DFT results

| formula | symmetry | system | theory | result |
|---|---|---|---|---|
| orthorhombic TiHfMg₄O₈ | P222₁ | +1.6% equibiaxial strain in (001) | r2SCAN | volume per atom 11.3 Å^3/atom |
| IrPdNi2Si4 | Pm | +2% biaxial strain in the (010) plane | revPBE | DOS within ~0.2 eV of EF 0.290 states/eV per atom |
| cubic Nb₂SrBaO₆ | Fm-3m | +1.5% equibiaxial strain in (001) | PBE | DOS within ~0.2 eV of EF 0.246 states/eV per atom |
| orthorhombic Ta₂O₅ | Cmmm | +1% equibiaxial strain in (001) | AM05 | hole effective mass mh* harmonically averaged over directions 2.216 m₀; strain-induced change in total energy 4.405 meV/atom; mean biaxial stress (tension positive) 5.564 GPa |
| trigonal AlGaInN₃ | P3m1 | - | PBE | volume per atom 10.4 Å^3/atom |
| monoclinic Ta₂WHfSi₄ | Pm | - | PBE | theoretical band gap 0.00 eV |
| cubic ZrSrO₃ | Pm-3m | - | PET-MAD-S 1.6 (machine-learned potential) | polycrystalline longitudinal sound velocity 7.313 km/s; isotropic aggregate VS 4.209 km/s; elastic-constant Debye temperature TD 574.3 K |
| Al4Se3S | P3m1 | - | PBE+D3(BJ) | elastic stiffness constant C13 9.50 GPa; elastic stiffness constant C33 36.90 GPa; elastic stiffness constant C44 8.40 GPa |